| crystal | system | theory | weight of Ta-centered 5d orbitals in the relaxed anion's excess-electron orbital [%] | weight of Ta-centered 6s orbitals in the relaxed anion's excess-electron orbital [%] | weight of F-centered 2p orbitals in the relaxed anion's excess-electron orbital [%] | fraction of the excess-electron orbital not spanned by the occupied free-atom shells at the anion equilibrium geometry [%] | r$_{rms}$ of the extra electron's orbital in the relaxed anion [Å] |
|---|---|---|---|---|---|---|---|
| gaseous TaF5 | name: tantalum pentafluoride | ωB97M-V//ωB97X-D3(BJ) | 61 | 18 | 15 | 6 | 1.5 |